Computed values

| compound | system | theory | remark | C_Q(²H) [MHz] | quadrupolar asymmetry parameter η_Q |
|---|---|---|---|---|---|
| amorphous InGaZnO4 (cooled at 270 K/ps) | H atom (neighbours In at 1.90 Å (which has 5 O), In at 1.93 Å (4 O); nearest O at 2.42 and 2.45 Å) at interstitial H (charge -1; as H on metal; nearest metals In at 1.9 Å, In at 1.9 Å, Zn at 2.9 Å, Ga at 3.1 Å and Zn at 3.7 Å) | HSE06 on r2SCAN geometries | such values missed their lab check, which had only other elements; a learned potential made the glass; usually not the lowest form at this charge | 0.050 | 0.35 |